Within DFT-r2SCAN, monoclinic Ca2ZrSnP2N2 (#10) (remark: doubtful: the cell and its end members may not have kept one structure) is found to have an excess enthalpy over a mechanical mixture of P2/m Ca2ZrSnN4 and P2/m Ca2ZrSnP4 of 327.7 meV/atom.